DFT results

r2SCAN run on amorphous InGaZnO4 of low density (4.75 g/cm³), O atom (bonded to 2 In and 1 Ga; 3.67 Å from the defect) at interstitial H (charge -1; as a hydroxyl; nearest metals In at 2.6 Å, Zn at 2.7 Å, In at 2.7 Å, Ga at 3.0 Å and Ga at 3.1 Å) (remark: such values missed their lab check; a learned potential made the glass; metals trap two of the electrons, and in HSE06 such forms are almost never as stable as charge +1) finished: ¹⁷O quadrupole coupling C_Q (eQV_zz/h) = 4.78 MHz, asymmetry parameter η of the electric field gradient tensor = 0.44